Computed values

At the SG4 level, CuAgSi4As6 [Cm] (on the lattice of CuAgSi4P6) (remark: doubtful: the gap is so narrow that the bands may be crossed or inverted) shows a calculated smallest direct gap of 0.486 eV.